Relaxed structures from a DFT study of a neutral Cd atom on In's site in clean InP(001)-2×4 with mixed dimers

They can include metastable forms and reference structures, such as a clean host or a free molecule. Learned potentials proposed many of the starting structures, and made any amorphous part.

A slab (CdH24In81P82, net moment 1 μB), relaxed in r2SCAN+rVV10 with the first 56 atoms held:
188
Lattice="16.6476 0 0 0 16.6476 0 0 0 27.5" pbc="T T F"
H 0.994 0 6
H 3.168 0 6
H 7.33 0 6
H 9.317 0 6
H 11.492 0 6
H 15.654 0 6
H 3.168 4.162 6
H 5.155 4.162 6
H 7.33 4.162 6
H 11.492 4.162 6
H 13.479 4.162 6
H 15.654 4.162 6
H 0.994 8.324 6
H 3.168 8.324 6
H 7.33 8.324 6
H 9.317 8.324 6
H 11.492 8.324 6
H 15.654 8.324 6
H 3.168 12.486 6
H 5.155 12.486 6
H 7.33 12.486 6
H 11.492 12.486 6
H 13.479 12.486 6
H 15.654 12.486 6
P 2.081 0 6.929
P 6.243 0 6.929
P 10.405 0 6.929
P 14.567 0 6.929
P 2.081 4.162 6.929
P 6.243 4.162 6.929
P 10.405 4.162 6.929
P 14.567 4.162 6.929
P 2.081 8.324 6.929
P 6.243 8.324 6.929
P 10.405 8.324 6.929
P 14.567 8.324 6.929
P 2.081 12.486 6.929
P 6.243 12.486 6.929
P 10.405 12.486 6.929
P 14.567 12.486 6.929
In 2.081 2.081 8.4
In 6.243 2.081 8.4
In 10.405 2.081 8.4
In 14.567 2.081 8.4
In 2.081 6.243 8.4
In 6.243 6.243 8.4
In 10.405 6.243 8.4
In 14.567 6.243 8.4
In 2.081 10.405 8.4
In 6.243 10.405 8.4
In 10.405 10.405 8.4
In 14.567 10.405 8.4
In 2.081 14.567 8.4
In 6.243 14.567 8.4
In 10.405 14.567 8.4
In 14.567 14.567 8.4
P 4.177 2.044 9.87
P 12.515 2.049 9.878
P 0.016 2.108 9.867
P 8.345 2.113 9.87
P 0.019 6.218 9.87
P 8.345 6.214 9.868
P 4.177 6.278 9.877
P 12.512 6.28 9.878
P 0.016 10.431 9.866
P 4.178 10.369 9.87
P 8.345 10.432 9.871
P 12.515 10.367 9.878
P 0.019 14.538 9.87
P 8.344 14.536 9.869
P 4.175 14.601 9.876
P 12.514 14.602 9.879
In 0.05 0.001 11.312
In 8.365 0 11.308
In 4.15 4.156 11.317
In 12.571 4.165 11.317
In 0.073 8.327 11.326
In 8.359 8.32 11.315
In 4.172 12.481 11.305
In 12.564 12.483 11.311
In 4.22 0.003 11.387
In 12.613 0.003 11.39
In 0.123 4.162 11.367
In 8.411 4.167 11.372
In 4.198 8.328 11.4
In 12.617 8.323 11.398
In 0.099 12.48 11.36
In 8.416 12.485 11.368
P 6.312 0.004 12.822
P 10.47 0.004 12.776
P 6.273 4.166 12.758
P 10.507 4.161 12.804
P 14.661 4.18 12.81
P 2.107 8.309 12.836
P 6.306 8.321 12.825
P 10.469 8.33 12.779
P 6.276 12.482 12.76
P 10.507 12.485 12.806
P 14.652 12.485 12.813
P 2.106 16.635 12.837
P 2.14 4.181 12.855
P 14.686 8.307 12.881
P 2.137 12.491 12.859
P 14.682 16.643 12.878
In 6.3 2.11 14.25
In 10.496 6.25 14.244
In 6.279 14.546 14.242
In 10.495 14.575 14.246
In 2.091 2.105 14.271
In 10.468 2.078 14.254
In 14.699 2.117 14.299
Cd 2.067 6.247 14.343
In 6.259 6.22 14.264
In 2.096 10.377 14.282
In 6.3 10.421 14.253
In 10.468 10.403 14.258
In 14.694 10.416 14.309
In 14.691 14.539 14.328
In 2.088 14.564 14.327
In 14.709 6.216 14.362
P 4.201 2.099 15.706
P 8.385 2.103 15.712
P 12.574 2.098 15.703
P 4.204 6.209 15.746
P 8.392 6.226 15.655
P 12.564 6.219 15.747
P 4.208 10.412 15.723
P 12.569 10.421 15.718
P 8.385 10.463 15.718
P 4.204 14.543 15.737
P 12.574 14.546 15.737
P 8.386 14.554 15.659
P 0.073 2.101 15.877
P 0.058 6.227 15.949
P 0.073 10.405 15.882
P 0.065 14.551 15.921
In 4.191 0.016 17.132
In 12.6 0.016 17.138
In 4.198 8.302 17.128
In 8.389 8.318 17.071
In 12.601 8.332 17.145
In 8.383 16.627 17.115
In 12.536 4.135 17.215
In 4.238 4.152 17.203
In 8.391 4.195 17.166
In 4.232 12.466 17.215
In 8.39 12.545 17.206
In 12.532 12.471 17.219
In 0.063 0.027 17.377
In 0.052 4.157 17.422
In 0.046 8.319 17.383
In 0.069 12.455 17.419
P 10.455 8.307 18.545
P 10.481 16.581 18.542
P 6.338 8.31 18.561
P 6.297 16.579 18.553
P 6.364 4.153 18.692
P 10.415 4.159 18.694
P 6.337 12.562 18.703
P 10.433 12.561 18.711
P 2.206 0.061 18.846
P 14.575 0.063 18.858
P 2.211 4.072 18.896
P 14.547 4.065 18.911
P 2.206 8.399 18.855
P 14.563 8.408 18.89
P 2.214 12.425 18.897
P 14.56 12.426 18.889
In 3.18 6.245 19.785
In 13.581 6.245 19.801
In 3.233 14.584 19.826
In 13.543 14.582 19.828
In 3.476 2.046 20.018
In 13.289 2.033 20.038
In 3.467 10.395 20.011
In 10.311 10.393 20.05
In 13.299 10.415 20.031
In 6.478 1.987 20.063
In 10.292 1.985 20.06
In 6.018 6.251 20.131
In 10.742 6.257 20.15
In 6.459 10.402 20.05
In 6.041 14.613 20.304
In 10.733 14.621 20.302
In 8.392 7.578 21.208
In 8.385 15.761 21.363
P 8.387 1.648 21.731
P 8.383 10.068 21.711
